Calculated properties

added Rh atom in a-Si3N4, charge state 0, averaged over the lowest-energy site in each cell by DD-PBE0 on r2SCAN geometries (remark: not checked against measurements; a learned potential made the glass; the guest binds to a flaw of the glass in some cells) → solution energy relative to an isolated Rh atom -3.22 eV
orthorhombic NiSi (nickel monosilicide) [Pnma], substrate-free layer, 3 nm thick, parallel to the (010) plane, number of atomic layers N = 18 by PBEsol on rescaled r2SCAN geometries (remark: not checked against measurements) → energy per atom relative to the bulk crystal at 0 K 0.105 eV/atom, (E − E_bulk)/A at 0 K (A the nominal surface area) 2.14 J m-2
Si2H6* → 2 SiH3* on Cl-precovered Rh(111) (4.0 Cl/nm²), slab area 1.01 × 10⁻¹⁴ cm² per cell by harmonic transition-state theory on r2SCAN+rVV10//rev-vdW-DF2 (remark: the same calculation in rev-vdW-DF2 missed its lab check on clean surfaces' barriers; the path may rise further; any barrier to entering the layer is left out; only an estimate, as no saddle converged; the slab's lower magnetic state isn't used; further bonds break past the saddle) → log10 of the reactive sticking coefficient at 300 °C, neglecting site blocking by the layer 0.0
isolated F⁰–Br⁰ atom pair, best candidate found for the electronic ground state by scalar-relativistic r2SCAN → HOMO energy at 1.6 Å -7.30 eV
aqueous conversion of [NbOF(OH)3(H2O)]⁻ (distorted octahedral, singlet) to [NbOF(OH)3]⁻ (trigonal bipyramidal, singlet), equation balanced using liquid H2O by LC-ωPBE-D3(BJ)/SMD//B3LYP-D4 with no outer waters (remark: not checked against measurements) → standard Gibbs energy change (ΔG°, 25 °C) -3.1 kJ/mol
hydroxylated monoclinic HfO2(-111), with 2.3 terminal OH and 2.3 bridging OH per nm², Si atom (in Cl3Si; bonded to 3 Cl, and to 2 O of the surface) of the adsorbed product of the step O-H* + SiCl4 → O-SiCl3* + HCl, coverage 0.76 per nm² by HSE06 ΔSCF on r2SCAN+rVV10 geometries (remark: its lab check passed, but had no case like this; the product may have lower forms) → Si 2p3/2 binding energy (referenced to the vacuum level of the adsorbate-free surface, calibrated to one measured line) 107.79 eV
layered hexagonal GaN with Ge donors on 12.5% of the cation sublattice and compensating metal-site vacancies on 4.17% of it, flat layers imposed, cell and ions relaxed to zero stress, single Ga40Ge6N48 SQS cell by DFT (r2SCAN) (remark: not checked against measurements) → unit-cell dimension a 3.286 Å, c-axis lattice constant 4.757 Å
gas-phase dissociative electron attachment e⁻ + GeCl3(NHtBu) → GeCl3 + NHtBu⁻ by PBE0-D3(BJ)//ωB97X-D3(BJ) (remark: not checked against measurements) → thermodynamic threshold energy at 0 K 2.62 eV
wurtzite AlN [P63mc], vacancy of N, charge +2, spin 1/2, about C3v symmetry, nucleus: Al with 3 N at 1.82 Å, 3.66 Å from the atom with the most spin by hybrid DFT (HSE06) → ²⁷Al quadrupolar coupling constant 28.4 MHz, asymmetry parameter of the electric-field-gradient (EFG) tensor 0.00, spin density integrated over the atom's Voronoi cell 0.075 electrons, s-orbital spin population in the atom's PAW sphere -0.001 electrons, integrated p spin density inside the atomic PAW sphere 0.004 electrons, atomic d spin population ρ_d (PAW sphere) 0.003 electrons
pseudomorphic Au on Pt(110), 2 monolayers by r2SCAN+rVV10 (remark: the slab's magnetism may be an artefact) → workfunction 5.11 eV, nearest-neighbor distance from the first layer to substrate Pt 2.86 Å, QTAIM (Bader) charge per atom of the first layer 0.04 e, absolute value of the Hirshfeld-projected spin moment per atom, top layer 0.01 μ_B, top-layer d-band centroid relative to the Fermi energy -3.43 eV
gas-phase reaction Ru(chd)(CO)2 + B(OH)(OSiH3)2 → RuH(OB(OSiH3)2)(chd)(CO)2, second reactant: a molecular model of boron's hydroxyl; surface modeled: silica; chd: 1,3-cyclohexadiene by transition-state theory with Eckart tunneling on ωB97M-V//ωB97X-D3(BJ) (remark: not checked against measurements) → log10 k_HPL at 100 °C (k in cm³/molecule/s) -25.9, log10 k_HPL at 200 °C (k in cm³/molecule/s) -23.9, log10 k_HPL at 300 °C (k in cm³/molecule/s) -22.6, log10 k_HPL at 400 °C (k in cm³/molecule/s) -21.6
gas-phase formation of Ta(SiH3)I4 and SiH3I from TaI5 and Si2H6 by silylation by PBE0-D3(BJ)//ωB97X-D3(BJ) (remark: not checked against measurements) → enthalpy of reaction at 298 K 24.1 kJ/mol
Pca2₁ Hf0.5Zr0.5O2 with 3.12% Ca on cation sites, compensated by vacancies on 1.56% of O sites, (111) film, +3% biaxial strain, Zr16Hf15CaO63 SQS cell, homogeneous polarization switching with polar and spacer layers interchanged by HSE06 on r2SCAN+rVV10 geometries → computed E_gap (at the transition state) 5.3 eV
Si(100)-(2×1) passivated with one H per dimer atom (two per dimer), etch step (*Si)2(*SiH)SiH + Br2(g) → (*Si)2SiHBr + *SiHBr (Br2 breaking the Si-Si dimer bond), periodic surface cell, 1.18 nm² in area by transition-state theory on RPBE//r2SCAN+rVV10 (remark: r2SCAN+rVV10 missed its lab check on barriers; a lower path may exist) → log10 of the gas-surface reaction rate per open site in s⁻¹ at 1 Torr and 25 °C, gas phase as the initial state -7.0, log10 of the gas-surface reaction rate per open site in s⁻¹ at 1 Torr and 250 °C, gas phase as the initial state -3.0, log10 of the gas-surface reaction rate per open site in s⁻¹ at 1 Torr and 600 °C, gas phase as the initial state -0.7
(110) face of bare molybdenum, ordered monolayer of the phosphonic acid C18H39O3P (R-PO(OH)2 → RPO3* + H2, R = octadecyl), 3.58 × 10¹⁴ molecules/cm², 1 per cell by rev-vdW-DF2 (remark: this kind of calculation missed its lab check; such changes were mostly too negative) → ΔWF upon coating -1.87 eV
quartz (silicon(IV) oxide) [P3_221], Si-site Fe, charge -2, spin 2, about C2 symmetry, nucleus: Fe with 4 O at 1.95 Å, part of the defect and with the most spin by r2SCAN on HSE06 geometries → spin density integrated over the atom's Voronoi cell 3.647 electrons
AlClF* -> AlF* + Cl* on γ-TiAl(110) with Al termination by optB88-vdW//rev-vdW-DF2 (remark: the same calculation in rev-vdW-DF2 missed its lab check) → energy barrier for the surface reaction from the adsorbed initial state 0.47 eV
Pca2_1 HfO2:Zr (50% of cation sites) with the dopants placed in successive adjacent cation planes perpendicular to the polar phase's c axis, fully relaxed (zero stress), Hf16Zr16O64 supercell, single ferroelectric domain, Voigt axes 1 ∥ long lattice vector and 3 ∥ P counted from fluorite by DFT-PBEsol (remark: not checked against measurements) → elastic constant C11 381 GPa, elastic constant C22 388 GPa, elastic constant C33 377 GPa, elastic constant C23 129 GPa, elastic constant C13 116 GPa, elastic constant C12 151 GPa
the reaction Ir(EtCp)(cod)(g) + 81/2 O3(g) → Ir(s) + 15 CO2(g) + 81/2 O2(g) + 21/2 H2O(g), cod: 1,5-cyclooctadiene by RPBE//rev-vdW-DF2 (remark: this method missed its lab check, putting depositions too far uphill) → reaction energy (electronic) -142.95 eV, thermodynamic driving force as ΔG of reaction at 200 °C, each gas at 1 bar -159.55 eV, thermodynamic driving force as ΔG of reaction at 300 °C, each gas at 1 bar -163.14 eV, thermodynamic driving force as ΔG of reaction at 400 °C, each gas at 1 bar -166.65 eV
tetragonal rutile tin(IV) oxide, Sn-site Er, q = -1 by DFT (r2SCAN) → Er displacement from the ideal lattice site 0.00 Å
non-polar orthorhombic (Pbcn) HfO2 with Ce on 6.25% of the cation sites, clamped to the polar phase's (001) plane at -2% biaxial strain, in its own lowest orientation, one quasi-random Hf30Ce2O64 cell by DFT-PBEsol (remark: not checked against measurements) → pseudocubic short-axis length 4.944 Å, second-longest pseudocubic lattice parameter 5.142 Å, longest cell edge in the pseudocubic setting 5.728 Å
alpha-aluminum(III) oxide [R-3c], Al-site Ge next to a vacant O site, charge 0, spin 1/2, about C1 symmetry, nucleus: O with 3 Al at 1.84 to 1.97 Å and 1 Ge at 1.95 Å, 1.95 Å from the atom with the most spin by PBEsol on HSE06 geometries → ¹⁷O Fermi contact term -54.0 MHz, anisotropic part b of the ¹⁷O hyperfine interaction (A∥ = a_iso + 2b) -7.68 MHz, spin density integrated over the atom's Voronoi cell 0.048 electrons
aqueous-phase deprotonation step [FeF3(H2O)3] → [FeF3(OH)(H2O)2]⁻ + H⁺ by LC-ωPBE-D3(BJ)/SMD//B3LYP-D4 with no outer waters and a literature proton hydration energy (remark: the same calculation in ωB97M-V/SMD missed its lab check; the method's mean absolute error on like measurements is 4.1 log units) → pK_a at 25 °C 7.9
otherwise H-terminated 4H-SiC(11-20), reaction BH2* → BH* + H* (decomposition of an adsorbed fragment; the group's H moves to a surface C atom that is bonded to its site) at two bonded surface atoms (Si-BH2 and bare C), slab model with a 1.07 nm² lateral cell by rev-vdW-DF2//r2SCAN+rVV10 (remark: r2SCAN+rVV10 missed its lab check on barriers; other bonds change too; the surface rearranged as it relaxed) → activation barrier from the start of the path 1.89 eV, E_a,rev 0.96 eV
decomposition of surface-bound CHCHC(C)O to surface-bound CCHC(C)O and hydrogen adatom on Ru(10-15) by r2SCAN+rVV10//rev-vdW-DF2 (remark: not checked against measurements) → ΔE_rxn (species adsorbed separately) -0.41 eV
SiH2F2/CoSi2(111) (Si-terminated) by optB88-vdW//rev-vdW-DF2 (remark: the same calculation in rev-vdW-DF2 missed its lab check) → adsorption energy, with more negative values meaning stronger binding -0.28 eV, formation energy referenced to gas-phase HF, SiH4 and H2 -2.87 eV
borophosphosilicate glass with three B and two P to 14 Si (modelled as Si28B6P4O75), reaction P-O + H2O → P-OH + H-O of one molecule with one P-O bond, lowest found in a search over such bonds by r2SCAN+rVV10 (remark: barely checked against measurements; the glass is a bond-switching model; probably about 0.2 eV too low, to judge by coupled cluster on molecules; a higher saddle may lie on the way; the H passes by way of another atom) → energy of the activated complex relative to the free gas and the bare glass 0.67 eV
rutile-structured TiO2 with 2 gallium substituted for titanium and 1 missing oxygen atom per 8 formula units, epitaxial (110) film at a biaxial strain of 0%, most stable of the arrangements tested, Cm phase by HSE06 on r2SCAN+rVV10 geometries (remark: not checked against measurements; for one orientation of the dopants) → computed E_gap 3.7 eV
amorphous SiO2 capped with amorphous HfO2, mean line of the regular O atoms inside the amorphous SiO2 in a stack by HSE06 ΔSCF (remark: one small model of the interface; includes this model's interface dipole) → O 1s binding energy relative to the valence band maximum of amorphous HfO2, calibrated to one measured peak 529.28 eV
ZrSb2 [Pnnm], r2SCAN structure, axes c < a < b by HSE06 + Boltzmann transport with a constant relaxation time (remark: the same calculation in r2SCAN missed its lab check on Hall coefficients for a constant mean free path; the mean Hall coefficient's sign depends on the scattering that is assumed; so anisotropic that a polycrystal's value can lie far from the mean) → ordinary Hall effect (OHE) coefficient in a weak a-axis magnetic field at 295 K (negative for electrons) -11.9 ×10⁻¹⁰ m³/C, ordinary Hall coefficient R_0 at 295 K in a weak field parallel to b (negative for electron-like carriers) -8.98 ×10⁻¹⁰ m³/C, weak-field ordinary Hall constant at 295 K for a c-axis field (positive if hole-like) -58.7 ×10⁻¹⁰ m³/C, direction-averaged initial slope dρ_H/dB of the ordinary Hall resistivity at 295 K (negative if electron-like) -26.5 ×10⁻¹⁰ m³/C
cubic Ge (germanium) [Fd-3m], Cu interstitial at the (111) intrinsic stacking fault, q = +1 by r2SCAN (VASP) (remark: not checked against measurements) → ΔE_seg, most favourable site in the fault, negative values favouring segregation -0.149 eV
an isolated pair of neutral Kr and Sb atoms, lowest electronic state found, relative to the separate atoms by scalar-relativistic MP2 (remark: not checked against measurements) → interaction energy ΔE_int at 2.6 Å 1.668 eV, interaction energy ΔE_int at 2.8 Å 0.937 eV, interaction energy ΔE_int at 3 Å 0.514 eV, interaction energy ΔE_int at 3.25 Å 0.228 eV, interaction energy ΔE_int at 3.5 Å 0.090 eV, interaction energy ΔE_int at 3.75 Å 0.025 eV